Calculated properties

hydroxylated wurtzite ZnO(0001) (5.6 bridging OH/nm²), surface Zn atom (bonded to 4 O; 1.4 Å below the adsorbate-free surface's top heavy atom) beside intact adsorbed SiMe3(NMe2), coverage 0.92 per nm² by HSE06 ΔSCF on r2SCAN+rVV10 geometries (remark: its lab check passed, but had no case like this; the slab has an unscreened polarization field; the slab's own field lowers the top's lines by roughly 0.2 eV against the substrate's; a bond of the surface opens) -> core-level Zn 2p3/2 binding-energy shift (relative to the substrate's own line) 0.68 eV
amorphous InGaZnO4 with 6.9 OH per nm², surface Zn atom (bonded to 4 O; 2.6 Å below the adsorbate-free surface's top heavy atom) beside the adsorbed product of the step O-GaEt2* + H2O → O-GaEt(OH)* + C2H6 (earlier: GaEt3 binds at O-H and loses Et as C2H6), coverage 0.86 per nm² by PBEsol ΔSCF on r2SCAN+rVV10 geometries (remark: its lab check passed, but had no case like this; one small patch, and a learned potential made the glass; the surface is metastable, as it has a lower form; the product may have lower forms) -> core-level Zn 2p3/2 binding-energy shift (relative to the substrate's own line) 0.34 eV